{"compound": "PtNiCuZn", "space_group": "Pmm2", "method": "GGA-PBE", "near-Fermi-level density of states (DOS, window half-width ≈ 0.2 eV) [states/eV per atom]": 0.621, "average band velocity magnitude at EF [10⁵ m/s]": 4.025}